Simulation summary

single Pb atom adsorbed on clean orthorhombic NiSi(010) (Pnma axes, b shortest) by r2SCAN+rVV10 (remark: the thin slab distorts; the surface is metastable, as it has a lower form) -> shortest interatomic distance to Si at the top of the lowest hopping barrier 2.68 Å, adatom z coordinate at the saddle point of the easiest hop, with the clean surface's topmost atom at z = 0 1.99 Å, QTAIM (Bader) charge at the saddle point of the lowest-barrier hop 0.37 e, size of the adatom's Hirshfeld spin moment at the activated state of the easiest hop 0.00 Bohr magnetons